First-principles data

Y5Sb3 in P63/mcm, neutral Y vacancy (8-fold site), 32-atom cell, Sb-rich by SOGGA11 (remark: doubtful: it includes the strain energy of another functional's geometry) -> formation enthalpy -0.97 eV
trigonal YSc3C2S2 in P3m1, neutral C_S (next to 6 Sc), 32-atom cell, μi = μi(pure element) by r²SCAN -> formation enthalpy 6.46 eV
orthorhombic BiGaO3 in Pnma, neutral Ga_Bi, 40-atom cell, μi = μi(pure element) by LDA (remark: doubtful: it includes the strain energy of another functional's geometry) -> formation enthalpy -0.21 eV
Zr2Ta2WC5 in C2/m, neutral H interstitial, 30-atom cell, from the pure elements by rev-vdW-DF2 (remark: doubtful: it includes the strain energy of another functional's geometry) -> formation enthalpy 1.64 eV
Au3In4Sn2 in P-3m1, neutral Sn interstitial, 36-atom cell, from the pure elements by AM05 (remark: doubtful: it includes the strain energy of another functional's geometry) -> formation enthalpy 1.44 eV
orthorhombic Fe2IrZn in Cmmm, neutral Ir_Zn, 32-atom cell, μi = μi(pure element) by r²SCAN (remark: doubtful: it relaxed to a cell whose proportions differ from the given one's by over 8%) -> formation enthalpy 0.05 eV
monoclinic Hg2Zn5S4Se3 in Cm, neutral V_S (site 2 of 4), 42-atom cell, μi = μi(pure element) by r²SCAN -> formation enthalpy 4.07 eV
tetragonal LaY2InO in P4/mmm, neutral La_In, 30-atom cell, μi = μi(pure element) by r²SCAN -> formation enthalpy 2.54 eV